| Compound | Symmetry | Case | Method | Remark | Result |
|---|---|---|---|---|---|
| hafnium silicide Hf3Si | P4_2/n | (210) surface plane | r²SCAN | - | work function 3.79 eV |
| Sr3SbP | P2_1/c | - | r²SCAN+rVV10 | - | cell volume per atom 34.0 Å³/atom |
| IrAg8Ge8Si7P24 | Cm | - | r²SCAN | - | magnetic moment 0.00 μB per atom |
| lithium barium osmium oxide LiBa2OsO6 | Fm-3m | - | r²SCAN | - | heat of formation -2.25 eV per atom |
| Ca2V2O7 | C2/m | - | HSE06 | without LO-TO splitting | highest Γ-point phonon frequency 959 1/cm |
| Hf3Pd4P3 | Pnma | - | r²SCAN | - | calculated VBM–CBM gap 0.00 eV |
| NbNi2Al5 intermetallic | I4/mmm | - | r²SCAN | - | incompressibility 149 GPa |
| Th5Ge4Se(010) surface | Immm | - | r²SCAN+rVV10 | - | surface energy 1.08 J m⁻² |